DFT results

dissociation of adsorbed SiHCl3 into adsorbed SiCl3 and H on the O-covered, Si-terminated Mo3Si(110) surface (16.3 O nm⁻²), periodic surface cell of 1.35 square nanometres / harmonic transition-state theory on r²SCAN+rVV10//rev-vdW-DF2 (remark: the same calculation in rev-vdW-DF2 missed its lab check on clean surfaces' barriers; the surface itself rearranges; the layer rearranges into a lower form than its reference; counts from the reactant's rearranged layer; the top may be too high, as its layer is in a higher form than the reactant's; the search may have missed a lower arrangement of the layer; may include a further rebuilding of the surface; only an estimate, as no saddle converged; may be too fast, as any rise to the separated fragments isn't counted) / log10 of the rate constant of the forward reaction in s⁻¹ at 200 °C 0.3 / log10 of the rate constant of the forward reaction in s⁻¹ at 300 °C 2.4 / log10 of the rate constant of the forward reaction in s⁻¹ at 400 °C 3.9
reaction Sc(Me-amd)Cp2* + H* → Sc(Me-amd)(Cp)* + CpH* on Al/Sc-terminated Al3Sc(111) precovered with 6.9 H per nm², 2.03 nm² cell, Me-amd: N,N'-dimethylacetamidinate / harmonic transition-state theory on optB88-vdW//rev-vdW-DF2 (remark: the same calculation in rev-vdW-DF2 missed its lab check on clean surfaces' barriers; the layer rearranges into a higher form than its reference, and a lower one may exist; the search may have missed a lower arrangement of the layer; the barrier may be too low, as DFT didn't follow the whole path; DFT didn't follow the whole path; the saddle is mainly another motion than the bond's breaking; may be too fast, as any rise to the separated fragments isn't counted) / log₁₀(k1/s⁻¹), forward step, per site with θ = 1 for each adsorbed reactant, T = 200 °C -4.7 / log₁₀(k1/s⁻¹), forward step, per site with θ = 1 for each adsorbed reactant, T = 300 °C -1.6 / log₁₀(k1/s⁻¹), forward step, per site with θ = 1 for each adsorbed reactant, T = 400 °C 0.6
reaction Ni(iPr-dad)* + O* → Ni* + CH3CH(CH3)NCH(O)CHNCH(CH3)CH3* on Ni(111), iPr-dad: 1,4-diisopropyl-1,4-diazabutadiene / harmonic transition-state theory on rev-vdW-DF2 (remark: this method missed its lab check on barriers; the saddle is only one stage's, and another may be higher; DFT didn't follow the whole path) / log₁₀(k1/s⁻¹), forward step, per site with θ = 1 for each adsorbed reactant, T = 200 °C -5.7 / log₁₀(k1/s⁻¹), forward step, per site with θ = 1 for each adsorbed reactant, T = 300 °C -2.4 / log₁₀(k1/s⁻¹), forward step, per site with θ = 1 for each adsorbed reactant, T = 400 °C 0.0 / log10 of the backward rate constant in site⁻¹ s⁻¹ at 300 °C and unit coverages 10.8
surface reaction Ir(hfac)(CO)2* -> Ir(CF3C(O)CC(CF3)O)(CO)2* + H* over the (211) facet of Ir precovered with 7.7 O per nm², 1.82 nm² cell, hfac: hexafluoroacetylacetonate / harmonic transition-state theory on r²SCAN+rVV10//rev-vdW-DF2 (remark: the same calculation in rev-vdW-DF2 missed its lab check on clean surfaces' barriers; the barrier may be far too high, as the path may not begin at the reactant's lowest pose; may be too fast, as any rise to the separated fragments isn't counted) / log10 of the rate constant of the forward reaction in s⁻¹ at 200 °C -12.2 / log10 of the rate constant of the forward reaction in s⁻¹ at 300 °C -7.9 / log10 of the rate constant of the forward reaction in s⁻¹ at 400 °C -4.9 / log10 of the reactive uptake coefficient at 300 °C, excluding site blocking by the layer -9.6
reaction Ru(chd)(CO)3* + O* → Ru(cyclo[CH2CHCHCHCHCH])(CO)3* + OH* on Ru(10-15) precovered with 5.9 O per nm², 1.69 nm² cell, chd: 1,3-cyclohexadiene / harmonic transition-state theory on r²SCAN+rVV10//rev-vdW-DF2 (remark: the same calculation in rev-vdW-DF2 missed its lab check on clean surfaces' barriers; a ligand is bound by another atom than usual; the layer rearranges into a higher form than its reference, and a lower one may exist; an adsorbed state may be short-lived; the search may have missed a lower arrangement of the layer; may be too fast, as any rise to the separated fragments isn't counted) / log₁₀(k1/s⁻¹), forward step, per site with θ = 1 for each adsorbed reactant, T = 200 °C 1.2 / log₁₀(k1/s⁻¹), forward step, per site with θ = 1 for each adsorbed reactant, T = 300 °C 3.2 / log₁₀(k1/s⁻¹), forward step, per site with θ = 1 for each adsorbed reactant, T = 400 °C 4.6
reaction of adsorbed MoO2Br2 with adsorbed Al to give adsorbed MoO2Br and adsorbed AlBr on Mo(110) pre-covered with 14.3 Al atoms per nm², periodic surface cell of 1.12 square nanometres / harmonic transition-state theory on r²SCAN+rVV10//rev-vdW-DF2 (remark: the same calculation in rev-vdW-DF2 missed its lab check on clean surfaces' barriers; an adsorbed state may be short-lived; it may split as it lands; may be too fast, as any rise to the separated fragments isn't counted) / log₁₀(k1/s⁻¹), forward step, per site with θ = 1 for each adsorbed reactant, T = 200 °C 1.5 / log₁₀(k1/s⁻¹), forward step, per site with θ = 1 for each adsorbed reactant, T = 300 °C 3.5 / log₁₀(k1/s⁻¹), forward step, per site with θ = 1 for each adsorbed reactant, T = 400 °C 4.9
reaction Ru(Me-amd)2(CO)2* + H* → Ru(Me-amd)(CO)2* + HMe-amd* on Al/Ru-terminated RuAl(110), HMe-amd: N,N'-dimethylacetamidine, Me-amd: N,N'-dimethylacetamidinate / harmonic transition-state theory on rev-vdW-DF2 (remark: this method missed its lab check on barriers; only an estimate, as no saddle converged) / log₁₀(k1/s⁻¹), forward step, per site with θ = 1 for each adsorbed reactant, T = 200 °C 3.2 / log₁₀(k1/s⁻¹), forward step, per site with θ = 1 for each adsorbed reactant, T = 300 °C 5.2 / log₁₀(k1/s⁻¹), forward step, per site with θ = 1 for each adsorbed reactant, T = 400 °C 6.7 / log10 of the backward rate constant in site⁻¹ s⁻¹ at 300 °C and unit coverages 2.1
the reaction Al(CH3)2Cl* → Al(CH3)Cl* + CH3* on Al-terminated Al3Ta(110) precovered with 15.1 F per nm², 1.4 nm² cell / harmonic transition-state theory on rev-vdW-DF2 (remark: this method missed its lab check on clean surfaces' barriers; the surface itself rearranges; the layer rearranges into a lower form than its reference; the layer has a lower arrangement that the search missed; the saddle has no imaginary mode on a rigid slab; counts from the reactant's rearranged layer; the search may have missed a lower arrangement of the layer; may include a further rebuilding of the surface; may be too fast, as any rise to the separated fragments isn't counted) / log10 of the rate constant of the forward reaction in s⁻¹ at 200 °C -9.7 / log10 of the rate constant of the forward reaction in s⁻¹ at 300 °C -6.0 / log10 of the rate constant of the forward reaction in s⁻¹ at 400 °C -3.4
the reaction SiClN(C(CH3)(NCH3))(CH3)* → SiN(C(CH3)(NCH3))(CH3)* + Cl* on Co/Si-terminated CoSi2(110) / harmonic transition-state theory on RPBE//rev-vdW-DF2 (remark: the saddle is mainly another motion than the bond's breaking) / log10 of the rate constant of the forward reaction in s⁻¹ at 200 °C 0.9 / log10 of the rate constant of the forward reaction in s⁻¹ at 300 °C 3.0 / log10 of the rate constant of the forward reaction in s⁻¹ at 400 °C 4.4 / log10 of the backward rate constant in site⁻¹ s⁻¹ at 300 °C and unit coverages -4.4
reaction Rh(acac)(cod)* → Rh(acac)* + cod* on Rh(111) precovered with 10.2 H per nm², 1.57 nm² cell, acac: acetylacetonate, cod: 1,5-cyclooctadiene / harmonic transition-state theory on r²SCAN+rVV10//rev-vdW-DF2 (remark: the same calculation in rev-vdW-DF2 missed its lab check on clean surfaces' barriers; only an estimate, as no saddle converged; the slab's lower magnetic state isn't used; may be too fast, as any rise to the separated fragments isn't counted) / log10 of the rate constant of the forward reaction in s⁻¹ at 200 °C -6.6 / log10 of the rate constant of the forward reaction in s⁻¹ at 300 °C -2.6 / log10 of the rate constant of the forward reaction in s⁻¹ at 400 °C 0.2 / log10 of the reactive uptake coefficient at 300 °C, excluding site blocking by the layer 0.0
the reaction Ni(CH2CHCH2)(CH2CHCH)* → Ni(CH2CHCH2)* + CH2CHCH* on Al-terminated Ni2Al3(10-11) / harmonic transition-state theory on RPBE//rev-vdW-DF2 (remark: the saddle has no imaginary mode on a rigid slab; the barrier may be far too high, as the path may not begin at the reactant's lowest pose) / log10 of the rate constant of the forward reaction in s⁻¹ at 200 °C 8.5 / log10 of the rate constant of the forward reaction in s⁻¹ at 300 °C 9.4 / log10 of the rate constant of the forward reaction in s⁻¹ at 400 °C 10.0 / log10 of the backward rate constant in site⁻¹ s⁻¹ at 300 °C and unit coverages 7.3
the reaction C2H5* → CH3* + CH2* on Al/Cu-terminated η2-CuAl(001) (axes b < c < a) / harmonic transition-state theory on RPBE//rev-vdW-DF2 / log10 of the rate constant of the forward reaction in s⁻¹ at 200 °C -12.0 / log10 of the rate constant of the forward reaction in s⁻¹ at 300 °C -7.6 / log10 of the rate constant of the forward reaction in s⁻¹ at 400 °C -4.5 / log10 of the backward rate constant in site⁻¹ s⁻¹ at 300 °C and unit coverages -7.9
Hf(NH3)I3* → Hf(NH2)I3* + H* on Hf/N-terminated HfN(100) / harmonic transition-state theory on optB88-vdW//rev-vdW-DF2 (remark: the same calculation in rev-vdW-DF2 missed its lab check on barriers; the barrier may be too low, as DFT didn't follow the whole path) / log10 of the rate constant of the forward reaction in s⁻¹ at 200 °C 10.0 / log10 of the rate constant of the forward reaction in s⁻¹ at 300 °C 10.4 / log10 of the rate constant of the forward reaction in s⁻¹ at 400 °C 10.7 / log10 of the backward rate constant in site⁻¹ s⁻¹ at 300 °C and unit coverages -6.2
Si3H8* → SiH3SiH2SiH2* + H* on Ni/Si-terminated NiSi(111) with 8.6 preadsorbed CO per nm², periodic surface cell of 1.16 square nanometres / harmonic transition-state theory on r²SCAN+rVV10//rev-vdW-DF2 (remark: the same calculation in rev-vdW-DF2 missed its lab check on clean surfaces' barriers; the surface itself rearranges; the layer rearranges into a higher form than its reference, and a lower one may exist; the saddle is mainly another motion than the bond's breaking) / log10 of the rate constant of the forward reaction in s⁻¹ at 200 °C -0.5 / log10 of the rate constant of the forward reaction in s⁻¹ at 300 °C 1.7 / log10 of the rate constant of the forward reaction in s⁻¹ at 400 °C 3.2 / log10 of the backward rate constant in site⁻¹ s⁻¹ at 300 °C and unit coverages -0.8 / log10 of the reactive uptake coefficient at 300 °C, excluding site blocking by the layer -11.4
reaction Cu(hfac)(cod)* → Cu(cod)* + hfac* on Al-terminated θ-CuAl2(001) precovered with 1.6 hfac per nm², 1.83 nm² cell, cod: 1,5-cyclooctadiene, hfac: hexafluoroacetylacetonate / harmonic transition-state theory on rev-vdW-DF2 (remark: this method missed its lab check on clean surfaces' barriers; the surface itself rearranges; the layer rearranges into a higher form than its reference, and a lower one may exist; an adsorbed state may be short-lived; it may split as it lands; the barrier may be far too high, as the path may not begin at the reactant's lowest pose; may be too fast, as any rise to the separated fragments isn't counted) / log10 of the rate constant of the forward reaction in s⁻¹ at 200 °C 2.5 / log10 of the rate constant of the forward reaction in s⁻¹ at 300 °C 4.4 / log10 of the rate constant of the forward reaction in s⁻¹ at 400 °C 5.8
reaction TiCp2* + H* → Ti(Cp)* + CpH* on Si/Ti-terminated C54-TiSi2(131) (axes a < b < c) / harmonic transition-state theory on optB88-vdW//rev-vdW-DF2 (remark: the same calculation in rev-vdW-DF2 missed its lab check on barriers; an adsorbate's ring lies on the surface, and has nearly left its metal; only an estimate, as no saddle converged) / log₁₀(k1/s⁻¹), forward step, per site with θ = 1 for each adsorbed reactant, T = 200 °C -7.4 / log₁₀(k1/s⁻¹), forward step, per site with θ = 1 for each adsorbed reactant, T = 300 °C -3.7 / log₁₀(k1/s⁻¹), forward step, per site with θ = 1 for each adsorbed reactant, T = 400 °C -1.1
the reaction Ni(iPr-dad)2* → Ni(iPr-dad)* + iPr-dad* on Al/Ni-terminated NiAl(110) precovered with 7.3 CH3 per nm², 1.64 nm² cell, iPr-dad: 1,4-diisopropyl-1,4-diazabutadiene / harmonic transition-state theory on optB88-vdW//rev-vdW-DF2 (remark: the same calculation in rev-vdW-DF2 missed its lab check on clean surfaces' barriers; may be too fast, as any rise to the separated fragments isn't counted) / log10 of the rate constant of the forward reaction in s⁻¹ at 200 °C -7.4 / log10 of the rate constant of the forward reaction in s⁻¹ at 300 °C -3.8 / log10 of the rate constant of the forward reaction in s⁻¹ at 400 °C -1.3 / log10 of the reactive uptake coefficient at 300 °C, excluding site blocking by the layer -13.6
Mo(PF3)4* dissociating to Mo(PF3)3* + PF3* on Mo/Si-terminated tetragonal MoSi2 (110) / harmonic transition-state theory on rev-vdW-DF2 (remark: this method missed its lab check on barriers; an earlier saddle may be higher; no saddle was found on the path) / log10 of the rate constant of the forward reaction in s⁻¹ at 200 °C 10.5 / log10 of the rate constant of the forward reaction in s⁻¹ at 300 °C 11.2 / log10 of the rate constant of the forward reaction in s⁻¹ at 400 °C 11.6
the reaction Ti(N(CH3)2)4* → Ti(CH3NCH2)(N(CH3)2)3* + H* on Si/Ti-terminated Ti5Si3(0001) / harmonic transition-state theory on rev-vdW-DF2 (remark: this method missed its lab check on barriers; the program warned about an electronic state) / log10 of the rate constant of the forward reaction in s⁻¹ at 200 °C 7.8 / log10 of the rate constant of the forward reaction in s⁻¹ at 300 °C 8.5 / log10 of the rate constant of the forward reaction in s⁻¹ at 400 °C 9.0 / log10 of the backward rate constant in site⁻¹ s⁻¹ at 300 °C and unit coverages -2.1 / log10 of the fraction of gas-phase collisions with the surface that lead to reaction at 300 °C 0.0
the reaction Rh(cyclo[CCHCHCHCH])(CO)2* → Rh(CO)2* + cyclo[CCHCHCHCH]* on Al/Rh-terminated RhAl(110) / harmonic transition-state theory on RPBE//rev-vdW-DF2 (remark: an adsorbate's ring lies on the surface, and has nearly left its metal; the barrier may be too low, as DFT didn't follow the whole path) / log10 of the rate constant of the forward reaction in s⁻¹ at 200 °C 5.8 / log10 of the rate constant of the forward reaction in s⁻¹ at 300 °C 7.2 / log10 of the rate constant of the forward reaction in s⁻¹ at 400 °C 8.3
the reaction HfF4* + Si* → HfF3* + SiF* on Si-terminated HfSi(210) (axes b < c < a) / harmonic transition-state theory on optB88-vdW//rev-vdW-DF2 (remark: the same calculation in rev-vdW-DF2 missed its lab check on barriers; the saddle is only one stage's, and another may be higher; the barrier may be too low, as DFT didn't follow the whole path; DFT didn't follow the whole path) / log₁₀(k1/s⁻¹), forward step, per site with θ = 1 for each adsorbed reactant, T = 200 °C 0.6 / log₁₀(k1/s⁻¹), forward step, per site with θ = 1 for each adsorbed reactant, T = 300 °C 2.8 / log₁₀(k1/s⁻¹), forward step, per site with θ = 1 for each adsorbed reactant, T = 400 °C 4.3 / log10 of the backward rate constant in site⁻¹ s⁻¹ at 300 °C and unit coverages 11.1
dissociation of adsorbed Ni(CH2CHCH2)2 into adsorbed Ni(CH2CHCH2)(CH2CCH2) and H on the Cl-covered, Si-terminated NiSi2(111) surface (7.8 Cl nm⁻²), periodic surface cell of 1.15 square nanometres / harmonic transition-state theory on optB88-vdW//rev-vdW-DF2 (remark: the same calculation in rev-vdW-DF2 missed its lab check on clean surfaces' barriers; it may split as it lands; the surface itself rearranges; the layer rearranges into a higher form than its reference, and a lower one may exist; may be too fast, as any rise to the separated fragments isn't counted) / log10 of the rate constant of the forward reaction in s⁻¹ at 200 °C -14.1 / log10 of the rate constant of the forward reaction in s⁻¹ at 300 °C -9.6 / log10 of the rate constant of the forward reaction in s⁻¹ at 400 °C -6.5
*Mo(NH2)(PF3)2 → *Mo(NH2)(PF3) + *PF3 on β-Mo2N(001) (Mo/N-terminated) / harmonic transition-state theory on rev-vdW-DF2 (remark: this method missed its lab check on barriers; an earlier saddle may be higher; only an estimate, as no saddle converged) / log10 of the rate constant of the forward reaction in s⁻¹ at 200 °C 11.6 / log10 of the rate constant of the forward reaction in s⁻¹ at 300 °C 12.0 / log10 of the rate constant of the forward reaction in s⁻¹ at 400 °C 12.3 / log10 of the backward rate constant in site⁻¹ s⁻¹ at 300 °C and unit coverages 10.3
surface reaction between Zn(C2H5)* and PtF6* giving Zn(C2H5)F* and PtF5* on platinum (111) / harmonic transition-state theory on rev-vdW-DF2 (remark: this method missed its lab check on barriers; the path may rise further; a lower minimum lies just before the saddle; only an estimate, as no saddle converged; further bonds break past the saddle) / log₁₀(k1/s⁻¹), forward step, per site with θ = 1 for each adsorbed reactant, T = 200 °C 13.0 / log₁₀(k1/s⁻¹), forward step, per site with θ = 1 for each adsorbed reactant, T = 300 °C 13.1 / log₁₀(k1/s⁻¹), forward step, per site with θ = 1 for each adsorbed reactant, T = 400 °C 13.1
the reaction Ni(CH2CHCH2)2* → Ni(CH2CHCH2)(CH2CHCH)* + H* on Ni-terminated δ-Ni2Si(100) (axes b < a < c) precovered with 7.6 H per nm², 1.05 nm² cell / harmonic transition-state theory on rev-vdW-DF2 (remark: this method missed its lab check on clean surfaces' barriers; the layer rearranges into a higher form than its reference, and a lower one may exist; may be too fast, as any rise to the separated fragments isn't counted) / log10 of the rate constant of the forward reaction in s⁻¹ at 200 °C 4.7 / log10 of the rate constant of the forward reaction in s⁻¹ at 300 °C 6.1 / log10 of the rate constant of the forward reaction in s⁻¹ at 400 °C 7.0 / log10 of the reactive uptake coefficient at 300 °C, excluding site blocking by the layer 0.0
reaction Mo(Cp)* → Mo* + (Cp)* on Si-terminated Mo5Si3(110) / harmonic transition-state theory on RPBE//rev-vdW-DF2 (remark: the saddle has no imaginary mode on a rigid slab; a much lower path may exist) / log10 of the rate constant of the forward reaction in s⁻¹ at 200 °C -23.3 / log10 of the rate constant of the forward reaction in s⁻¹ at 300 °C -17.2 / log10 of the rate constant of the forward reaction in s⁻¹ at 400 °C -12.9 / log10 of the backward rate constant in site⁻¹ s⁻¹ at 300 °C and unit coverages 6.7
AlCl3* → AlCl2* + Cl* on Al-precovered Al/Co-terminated CoAl(110) (14.3 Al/nm²), periodic surface cell of 0.91 square nanometres / harmonic transition-state theory on r²SCAN+rVV10//rev-vdW-DF2 (remark: the same calculation in rev-vdW-DF2 missed its lab check on clean surfaces' barriers; the slab's lower magnetic state isn't used; may be too fast, as any rise to the separated fragments isn't counted) / log10 of the rate constant of the forward reaction in s⁻¹ at 200 °C 10.6 / log10 of the rate constant of the forward reaction in s⁻¹ at 300 °C 11.0 / log10 of the rate constant of the forward reaction in s⁻¹ at 400 °C 11.3 / log10 of the fraction of gas-phase collisions with the surface that lead to reaction at 300 °C 0.0